When Y4ZnIn (P4/mmm) is calculated with r2SCAN, the magnetic moment is 0.00 Bohr magnetons per atom.

We ran r2SCAN+U on Ni3Mn2Nb(PO4)6 (P1) and found that its magnetic moment is 0.36 Bohr magnetons per atom.

We ran r2SCAN+U on FeInO3 (R-3) and found that its magnetic moment is 0.00 Bohr magnetons per atom.

We ran r2SCAN+U on Co2CrV3(PO4)6 (P1) and found that its magnetic moment is 0.36 Bohr magnetons per atom.